Computed values

KRb3Ag2Sb2 (Pm) | HSE06 hybrid DFT | theoretical band gap 1.7 eV